{"compound": "orthorhombic CaAg(010) covered by tetragonal TiSb2(110)", "method": "r2SCAN+rVV10", "work of separation [J/m²]": 1.63, "shortest distance across [Å]": 2.96, "contact potential [eV]": 2.12}
{"compound": "cubic TaC(100) covered by rhombohedral Y2C(0001)", "method": "r2SCAN+rVV10", "work of separation [J/m²]": 2.66, "shortest distance across [Å]": 2.54, "contact potential [eV]": 0.374}
{"compound": "cubic HfO2(111) covered by hexagonal NaO(0001)", "method": "r2SCAN+rVV10", "work of separation [J/m²]": 0.937, "shortest distance across [Å]": 1.96, "interface dipole [eV]": -2.82}
{"compound": "tetragonal Tb2O2Te(101) covered by trigonal MgBr2(0001)", "method": "r2SCAN+rVV10", "work of separation [J/m²]": 0.306, "shortest distance across [Å]": 3.19, "interface dipole [eV]": -0.288}
{"compound": "P-4m2 AlInAs2(001) [zincblende (100)] on Fm-3m PbS(100)", "method": "r2SCAN+rVV10", "work of separation [J/m²]": 0.763, "shortest distance across [Å]": 2.77, "interface dipole [eV]": 0.480}
{"compound": "monoclinic BiVO4(11-1) covered by orthorhombic MgGeN2(120)", "method": "r2SCAN+rVV10", "work of separation [J/m²]": 1.51, "shortest distance across [Å]": 1.82, "interface dipole [eV]": 0.332}
{"compound": "tetragonal AlGaAs2(100) [zincblende (110)] covered by cubic Ge(110)", "method": "r2SCAN+rVV10", "work of separation [J/m²]": 2.14, "shortest distance across [Å]": 2.47, "interface dipole [eV]": 0.284}
{"compound": "I4/mmm In(001) on P63/mcm Nb5N6(10-10), fit 2", "method": "r2SCAN+rVV10", "work of separation [J/m²]": 2.19, "shortest distance across [Å]": 2.46, "contact potential [eV]": 0.529}
{"compound": "monoclinic TaON(11-1) covered by cubic BaS(100)", "method": "r2SCAN+rVV10", "work of separation [J/m²]": 0.676, "shortest distance across [Å]": 2.60, "interface dipole [eV]": -1.64}
{"compound": "orthorhombic PbZrO3(001) covered by rhombohedral CuGaO2(01-12)", "method": "r2SCAN+rVV10", "work of separation [J/m²]": 1.63, "shortest distance across [Å]": 2.02, "interface dipole [eV]": 1.67}
{"compound": "tetragonal CuAlSe2(110) covered by cubic LaAlO3(110)", "method": "r2SCAN+rVV10", "work of separation [J/m²]": 1.60, "shortest distance across [Å]": 1.77, "interface dipole [eV]": -1.87}
{"compound": "zinc-blende AlSb(110) covered by monoclinic BeP2(110)", "method": "r2SCAN+rVV10", "work of separation [J/m²]": 0.760, "shortest distance across [Å]": 2.32, "interface dipole [eV]": 0.532}